DFT results

| formula | case | theory | remark | result |
|---|---|---|---|---|
| Ta(HCl)(NH)* dissociation into Ta(NH)* + HCl* on the nitrogen-terminated (10-11) surface of ε-TaN | - | rev-vdW-DF2 | a lower path, on which other bonds change too, may exist; a reactant or product has no intact minimum; further bonds break past the saddle | r(Ta···Cl) of the scissile bond in the transition structure 3.48 Å; ν‡ (magnitude of the imaginary frequency, fixed slab) 61 1/cm; q_Bader(ads) at the TS 0.38 e; zero-point energy correction to the forward activation energy 0.01 eV |
| elemental silicon | S–vacancy pair, charge +1, spin 1/2, about Cs symmetry, nucleus: Si with 4 Si at 2.35 to 2.36 Å, 5.89 Å from the atom with the most spin | r2SCAN on HSE06 geometries | - | Voronoi atomic spin population ρ 0.015 electrons |
| amorphous indium gallium zinc oxide with an atomic ratio of In:Ga:Zn = 1:4:1 | Ga atom (bonded to 5 O; to 4 O without the defect; 3.82 Å from the defect) at an O vacancy holding one H (charge -1; as H on metal; the missing O was bonded to 1 In and 2 Ga; nearest metals Ga at 1.4 Å, In at 1.9 Å, Ga at 2.1 Å, In at 3.4 Å and Ga at 3.5 Å) | r²SCAN | not checked against measurements; a learned potential made the glass; metals trap two of the electrons, and in HSE06 such forms are almost never as stable as charge +1; without the cell's charged background, about 0.2 eV higher per unit of positive charge; with the core hole its sign may differ | initial-state Ga 1s core-level shift (CLS) from the mean Ga binding energy in the defect-free film -0.02 eV; defect-induced initial-state shift in the Ga 1s binding energy of the same atom -0.18 eV |
| reaction RuCp2* → Ru(Cp)* + (Cp)* on Ru(10-11) | - | optB88-vdW//rev-vdW-DF2 | this method puts whole depositions too far uphill | energy change of the surface reaction, each species adsorbed on its own -2.98 eV |
| rocksalt-structured AlN with 4.17% of its cation sites taken by Sr and 4.17% by Sn | stress-free, one quasi-random Al44Sr2Sn2N48 cell | r2SCAN+rVV10 | - | volume per cation site 17.57 Å3 |
| cyclo[CH(O)CHCH2CH2CHCH](ads) + O(ads) → cyclo[CH(O)CHCH2CHCHCH](ads) + OH(ads) on Ir(211) | - | optB88-vdW//rev-vdW-DF2 | the same calculation in rev-vdW-DF2 missed its lab check | reaction barrier referenced to the separately adsorbed reactants 1.50 eV |
| α-quartz SiO2(0001) surface with 9.7 F atoms/nm² | etch step (*O)2SiF2 + CF2(g) → (*O)SiF2-CF2-*O (CF2 inserting into the Si-O back bond), 1.44 nm² cell | transition-state theory on HSE06-D3(BJ)//r2SCAN+rVV10 with a ωB97M-V cluster correction | r2SCAN+rVV10 missed its lab check on barriers | log10 of the reaction rate per free site in s⁻¹ from the gas phase at 1 Torr and 25 °C -15.4; log10 of the reaction rate per free site in s⁻¹ from the gas phase at 1 Torr and 250 °C -8.6; log10 of the reaction rate per free site in s⁻¹ from the gas phase at 1 Torr and 600 °C -4.8; log₁₀[k(25 °C)/s⁻¹] for reaction from the adsorbed complex -7.7; log₁₀[k(250 °C)/s⁻¹] for reaction from the adsorbed complex 0.1 |
| gas-phase dissociative ionization e⁻ + B(allyl)Cl2 → BCl2 + allyl⁺ + 2 e⁻ | - | CCSD(T)//ωB97X-D3(BJ) | not checked against measurements | thermochemical threshold Eth(0 K) 11.91 eV |